At the LAK on r²SCAN geometries level, an H atom (neighbours Zn at 1.73 Å (which has 3 O), In at 1.82 Å (3 O); nearest O at 2.58 and 2.64 Å) at an O vacancy with two H 4.3 Å away (charge 0; as two H on metals; the missing O was bonded to 4 In; the metals nearest to the vacant site are In at 2.2 Å, In at 2.7 Å, In at 2.7 Å, In at 2.9 Å and Zn at 3.0 Å) in amorphous In-Zn oxide (In:Zn = 1:2) (remark: such values missed their lab check, which had only other elements; a learned potential made the glass; includes a lasting rearrangement of the glass) shows a ²H quadrupolar coupling constant (C_Q) of 0.053 MHz and an electric field gradient asymmetry parameter of 0.63. At the r2SCAN level, an H atom (of a hydroxyl; nearest O at 0.973 and 1.80 Å; its O has In at 2.11 Å (which has 5 O), In at 2.12 Å (6 O)) at interstitial H (charge +1; as a hydroxyl; nearest metals In at 2.7 Å, In at 2.7 Å, In at 2.8 Å, Ga at 3.0 Å and Ga at 3.4 Å) in amorphous In-Ga oxide (In:Ga = 1:1) (remark: such values missed their lab check, which had only other elements; a learned potential made the glass) shows a ²H quadrupolar coupling constant (C_Q) of 0.265 MHz and an electric field gradient asymmetry parameter of 0.07. According to HSE06 on r²SCAN geometries, an H atom (neighbours Ga at 1.77 Å (which has 3 O), In at 1.86 Å (5 O); nearest O at 2.51 and 2.54 Å) at an O vacancy holding one H (charge -1; as H on metal; the missing O was bonded to 1 In and 2 Ga; nearest metals Ga at 1.3 Å, Ga at 2.0 Å, In at 2.2 Å, Ga at 3.5 Å and Ga at 3.6 Å) in amorphous In-Ga oxide (In:Ga = 1:5) (remark: such values missed their lab check, which had only other elements; a learned potential made the glass; metals trap two of the electrons, and in HSE06 such forms are almost never as stable as charge +1) has a ²H quadrupolar coupling constant (C_Q) of 0.056 MHz and an electric field gradient asymmetry parameter of 0.41. At the r2SCAN level, an H atom (of a hydroxyl; nearest O at 0.981 and 2.02 Å; its O has Zn at 2.02 Å (which has 5 O), In at 2.19 Å (6 O), In at 2.56 Å (5 O); H at 2.29 Å) at two interstitial H from a split H2 (charge 0; as one H on metal and a hydroxyl; the metals nearest to either H are In at 1.7 Å, Zn at 2.5 Å, Ga at 2.6 Å, In at 2.6 Å and Ga at 3.0 Å) in amorphous 2:1:1 indium-gallium-zinc oxide (remark: such values missed their lab check, which had only other elements; a learned potential made the glass; the structure isn't a minimum in HSE06) shows a ²H quadrupolar coupling constant (C_Q) of 0.250 MHz and an electric field gradient asymmetry parameter of 0.06. According to LAK on r²SCAN geometries, an H atom (neighbours In at 1.84 Å (which has 5 O), In at 1.97 Å (5 O), In at 2.38 Å (5 O); nearest O at 2.35 and 2.51 Å) at an O vacancy with one H 3.6 Å away (charge -1; as H on metal; the missing O was bonded to 3 In; the metals nearest to the vacant site are Ga at 1.7 Å, In at 1.7 Å, In at 2.3 Å, In at 3.1 Å and In at 3.1 Å) in amorphous 3:1:1 indium-gallium-zinc oxide (remark: such values missed their lab check, which had only other elements; a learned potential made the glass; it may ionize in a larger cell; metals trap two of the electrons, and in HSE06 such forms are almost never as stable as charge +1) has a ²H quadrupolar coupling constant (C_Q) of 0.047 MHz and an electric field gradient asymmetry parameter of 0.75. According to r2SCAN, an H atom (of a hydroxyl; nearest O at 0.976 and 1.94 Å; its O has Ga at 1.96 Å (which has 5 O), Zn at 2.00 Å (4 O)) at interstitial H (charge +1; as a hydroxyl; nearest metals Ga at 2.4 Å, Zn at 2.6 Å, Zn at 2.6 Å, Ga at 2.8 Å and Zn at 3.1 Å) in amorphous 1:3:6 indium-gallium-zinc oxide (remark: such values missed their lab check, which had only other elements; a learned potential made the glass) has a ²H quadrupolar coupling constant (C_Q) of 0.264 MHz and an electric field gradient asymmetry parameter of 0.03. At the r2SCAN level, an H atom (neighbours Zn at 1.63 Å (which has 3 O), Zn at 1.66 Å (3 O); nearest O at 2.32 and 2.59 Å) at an O vacancy with one H 3.4 Å away (charge -1; as H on metal; the missing O was bonded to 4 Zn; the metals nearest to the vacant site are In at 1.8 Å, Zn at 1.9 Å, Zn at 1.9 Å, Zn at 2.7 Å and Zn at 3.1 Å) in amorphous In-Zn oxide (In:Zn = 1:3) (remark: such values missed their lab check, which had only other elements; a learned potential made the glass; it may ionize in a larger cell; metals trap two of the electrons, and in HSE06 such forms are almost never as stable as charge +1) shows a ²H quadrupolar coupling constant (C_Q) of 0.073 MHz and an electric field gradient asymmetry parameter of 0.44. According to HSE06 on r²SCAN geometries, an H atom (neighbours In at 1.71 Å (which has 4 O); nearest O at 2.51 and 2.81 Å) at an O vacancy with one H 2.8 Å away (charge -1; as H on metal; the missing O was bonded to 4 In; the metals nearest to the vacant site are In at 1.7 Å, In at 2.0 Å, In at 2.2 Å, In at 2.4 Å and Ga at 3.4 Å) in amorphous In-Ga-Zn oxide (In:Ga:Zn = 3:2:1) (remark: such values missed their lab check, which had only other elements; a learned potential made the glass; it may ionize in a larger cell; metals trap two of the electrons, and in HSE06 such forms are almost never as stable as charge +1) has a ²H quadrupolar coupling constant (C_Q) of 0.063 MHz and an electric field gradient asymmetry parameter of 0.04. According to HSE06 on r²SCAN geometries, an H atom (neighbours In at 1.87 Å (which has 5 O), In at 1.88 Å (3 O); nearest O at 2.59 and 2.63 Å) at an O vacancy holding two H (charge 0; as two H on metals; the missing O was bonded to 3 In; nearest metals In at 1.8 Å, In at 2.2 Å, In at 2.3 Å, In at 3.1 Å and In at 3.3 Å) in non-crystalline In-Zn oxide of metal composition In:Zn = 5:1 (remark: such values missed their lab check, which had only other elements; a learned potential made the glass; includes a lasting rearrangement of the glass) has a ²H quadrupolar coupling constant (C_Q) of 0.070 MHz and an electric field gradient asymmetry parameter of 0.21. According to LAK on r²SCAN geometries, an H atom (neighbours In at 1.77 Å (which has 4 O); nearest O at 2.61 and 2.74 Å) at an O vacancy holding two H (charge 0; as two H on metals; the missing O was bonded to 1 In and 2 Zn; nearest metals Zn at 1.9 Å, In at 2.1 Å, Zn at 2.1 Å, Zn at 2.8 Å and Zn at 3.0 Å) in amorphous 5:1:6 indium-gallium-zinc oxide (remark: such values missed their lab check, which had only other elements; a learned potential made the glass; includes a lasting rearrangement of the glass) has a ²H quadrupolar coupling constant (C_Q) of 0.053 MHz and an electric field gradient asymmetry parameter of 0.03. At the r2SCAN level, an H atom (neighbours Zn at 1.71 Å (which has 3 O), Zn at 1.77 Å (3 O); nearest O at 2.50 and 2.92 Å) at an O vacancy holding two H (charge 0; as two H on metals; the missing O was bonded to 1 Ga and 2 Zn; nearest metals Ga at 1.8 Å, Zn at 2.0 Å, Zn at 2.1 Å, Zn at 2.8 Å and Zn at 3.7 Å) in amorphous Ga-Zn oxide (Ga:Zn = 1:1) (remark: such values missed their lab check, which had only other elements; a learned potential made the glass) shows a ²H quadrupolar coupling constant (C_Q) of -0.037 MHz and an electric field gradient asymmetry parameter of 0.83. According to LAK on r²SCAN geometries, an H atom (neighbours Ga at 1.57 Å (which has 4 O); nearest O at 2.52 and 2.59 Å) at interstitial H (charge -1; as H on metal; nearest metals Ga at 1.6 Å, Ga at 2.5 Å, Ga at 2.9 Å, Ga at 3.0 Å and Ga at 3.2 Å) in non-crystalline Ga-Zn oxide of metal composition Ga:Zn = 2:1 (remark: such values missed their lab check, which had only other elements; a learned potential made the glass; usually not the lowest form at this charge) has a ²H quadrupolar coupling constant (C_Q) of 0.071 MHz and an electric field gradient asymmetry parameter of 0.16. At the LAK on r²SCAN geometries level, an H atom (neighbours In at 1.70 Å (which has 5 O); nearest O at 2.17 and 2.64 Å) at interstitial H (charge -1; as H on metal; nearest metals In at 1.7 Å, Ga at 2.5 Å, Ga at 3.1 Å, Ga at 3.1 Å and In at 3.2 Å) in amorphous 1:2:1 indium-gallium-zinc oxide (remark: such values missed their lab check, which had only other elements; a learned potential made the glass; usually not the lowest form at this charge) shows a ²H quadrupolar coupling constant (C_Q) of 0.069 MHz and an electric field gradient asymmetry parameter of 0.09. At the HSE06 on r²SCAN geometries level, an H atom (of a hydroxyl; nearest O at 0.974 and 2.05 Å; its O has In at 2.15 Å (which has 5 O), Zn at 2.30 Å (5 O), In at 2.42 Å (5 O)) at interstitial H (charge +1; as a hydroxyl; nearest metals Zn at 2.6 Å, In at 2.6 Å, In at 2.7 Å, Zn at 2.9 Å and Ga at 3.2 Å) in a-InGaZnO4 obtained at a quenching rate of 270 K ps⁻¹ (remark: such values missed their lab check, which had only other elements; a learned potential made the glass; includes a lasting rearrangement of the glass) shows a ²H quadrupolar coupling constant (C_Q) of 0.275 MHz and an electric field gradient asymmetry parameter of 0.06. According to LAK on r²SCAN geometries, an H atom (of a hydroxyl; nearest O at 0.971 and 2.51 Å; its O has Ga at 1.93 Å (which has 4 O), Ga at 2.17 Å (5 O)) at interstitial H (charge +1; as a hydroxyl; nearest metals Ga at 2.4 Å, Ga at 2.7 Å, Ga at 2.7 Å, Ga at 3.4 Å and In at 3.5 Å) in amorphous In-Ga-Zn oxide (In:Ga:Zn = 2:3:1) (remark: such values missed their lab check, which had only other elements; a learned potential made the glass) has a ²H quadrupolar coupling constant (C_Q) of 0.285 MHz and an electric field gradient asymmetry parameter of 0.04. At the HSE06 on r²SCAN geometries level, an H atom (neighbours Ga at 1.60 Å (which has 3 O), Ga at 1.74 Å (4 O); nearest O at 2.27 and 2.65 Å) at an O vacancy holding two H (charge +2; as one H on metal and a hydroxyl; the missing O was bonded to 3 Ga; nearest metals Ga at 1.8 Å, Ga at 1.9 Å, Ga at 2.3 Å, Ga at 3.0 Å and Ga at 3.7 Å) in amorphous Ga2O3 (remark: such values missed their lab check, which had only other elements; a learned potential made the glass) shows a ²H quadrupolar coupling constant (C_Q) of 0.100 MHz and an electric field gradient asymmetry parameter of 0.23. According to r2SCAN, an H atom (neighbours Zn at 1.68 Å (which has 4 O), Zn at 1.78 Å (4 O); nearest O at 2.67 and 2.86 Å) at interstitial H (charge -1; as H on metal; nearest metals Zn at 1.7 Å, Zn at 1.8 Å, Zn at 2.8 Å, Zn at 3.3 Å and Zn at 3.4 Å) in non-crystalline Ga-Zn oxide of metal composition Ga:Zn = 1:5 (remark: such values missed their lab check, which had only other elements; a learned potential made the glass; usually not the lowest form at this charge; the sign means little, as η is near 1) has a ²H quadrupolar coupling constant (C_Q) of -0.036 MHz and an electric field gradient asymmetry parameter of 0.94. According to LAK on r²SCAN geometries, an H atom (neighbours Ga at 1.56 Å (which has 3 O), Zn at 1.78 Å (4 O); nearest O at 2.37 and 2.53 Å) at interstitial H (charge -1; as H on metal; nearest metals Ga at 1.6 Å, Zn at 1.8 Å, Ga at 3.1 Å, In at 3.2 Å and Ga at 3.3 Å) in amorphous 1:3:2 indium-gallium-zinc oxide (remark: such values missed their lab check, which had only other elements; a learned potential made the glass; usually not the lowest form at this charge) has a ²H quadrupolar coupling constant (C_Q) of 0.105 MHz and an electric field gradient asymmetry parameter of 0.13. At the LAK on r²SCAN geometries level, an H atom (neighbours Ga at 1.62 Å (which has 3 O), Ga at 2.13 Å (4 O); nearest O at 2.66 and 2.74 Å) at an O vacancy holding two H (charge 0; as two H on metals; the missing O was bonded to 3 Ga; nearest metals Ga at 1.8 Å, Ga at 2.1 Å, Ga at 2.2 Å, Ga at 3.1 Å and Zn at 3.4 Å) in non-crystalline Ga-Zn oxide of metal composition Ga:Zn = 5:1 (remark: such values missed their lab check, which had only other elements; a learned potential made the glass) shows a ²H quadrupolar coupling constant (C_Q) of 0.074 MHz and an electric field gradient asymmetry parameter of 0.16. At the r2SCAN level, an H atom (neighbours Ga at 1.66 Å (which has 5 O), Zn at 1.86 Å (5 O); nearest O at 2.46 and 2.52 Å) at an O vacancy holding two H (charge 0; as two H on metals; the missing O was bonded to 3 Ga and 1 Zn; nearest metals Ga at 1.7 Å, Ga at 2.0 Å, Ga at 2.4 Å, Zn at 2.7 Å and Ga at 3.5 Å) in amorphous 1:4:1 indium-gallium-zinc oxide (remark: such values missed their lab check, which had only other elements; a learned potential made the glass) shows a ²H quadrupolar coupling constant (C_Q) of 0.044 MHz and an electric field gradient asymmetry parameter of 0.71. According to r2SCAN, an H atom (neighbours In at 1.87 Å (which has 4 O), In at 2.18 Å (5 O), In at 2.19 Å (5 O); nearest O at 2.37 and 2.47 Å) at an O vacancy with one H 2.3 Å away (charge -1; as H on metal; the missing O was bonded to 3 In; the metals nearest to the vacant site are In at 1.3 Å, In at 2.0 Å, In at 2.5 Å, In at 3.7 Å and In at 3.8 Å) in non-crystalline In-Ga oxide of metal composition In:Ga = 3:1 (remark: such values missed their lab check, which had only other elements; a learned potential made the glass; the structure isn't a minimum in HSE06; it may ionize in a larger cell; metals trap two of the electrons, and in HSE06 such forms are almost never as stable as charge +1) has a ²H quadrupolar coupling constant (C_Q) of 0.030 MHz and an electric field gradient asymmetry parameter of 0.49.